With HSE06 without spin-orbit coupling, averaged at 300 K, over all directions, we obtain for monoclinic VCa₂N₃ (C2/c, monoclinic) (carriers: holes) a HSE06 mean hole effective mass without spin-orbit coupling of 1.40 m0.
Calculations on Rb3NaTe2 (Pmn21) (carriers: holes) with HSE06 without spin-orbit coupling, averaged at 300 K, over all directions yield a HSE06 mean hole effective mass without spin-orbit coupling of 6.41 m0.